DFT results

Ar solute substituting for Ni at the edge dislocation with Burgers vector 1/2⟨110⟩ in Ni [#225] (dislocation with b = 1/2⟨110⟩ lying along ⟨112⟩ in the (111) slip plane, defect–image distance 8.7 Å along the line) was studied in r2SCAN on RPBE geometries (remark: this method missed its lab check), where its segregation energy to the dislocation, sign chosen so that positive means attraction equals 1.42 eV.

Within CCSD(T)//PBE0-D3(BJ), the gas-phase reaction AlHCl2 → AlCl + HCl (remark: the same calculation in ωB97M-V missed its lab check on main-group barriers) is found to have an enthalpy of activation at 298 K for a single step of 292.5 kJ mol⁻¹.

Within ωB97M(2) with measured sublimation enthalpies, the reaction RhH(CO)4(g) + 9/2 O3(g) → Rh(s) + 4 CO2(g) + 9/2 O2(g) + 1/2 H2O(g) (remark: the same calculation in ωB97M-V missed its lab check) is found to have an enthalpy of reaction at 298 K of -19.83 eV.

the gas-phase reaction Cu(OEt) → CuH + MeCHO was studied in PBE0-D3(BJ) (remark: not checked against measurements), where its reaction enthalpy ΔH$_r$ at T = 298 K equals 54.9 kJ mol⁻¹ and its ΔS$_{rxn}$ at 298 K and 1 bar equals 139 J/(mol K).